DFT results

A Rh-for-Mg substitution in rocksalt magnesium monoxide (in its lowest form at each charge) was studied in HSE06 (remark: not checked against measurements), where its principal value of the isotropic elastic dipole tensor, P, for q = +1 and E$_{F}$ = E$_{VBM}$ (positive = expansive) equals 0.7 eV.